Computed values

ZnZrNb2O8 [P2] was studied in r²SCAN, where its hole Frohlich coupling equals 4.10, its hole polaron binding equals 335 meV, its hole polaron mass equals 9.4 m_e and its mean longitudinal polar phonon equals 77 meV.
CaSn2Te3 [Immm] was studied in r2SCAN+rVV10 and r2SCAN, where its hole Frohlich coupling equals 0.505, its hole polaron binding equals 7.6 meV, its hole polaron mass equals 0.13 m_e and its mean longitudinal polar phonon equals 15 meV.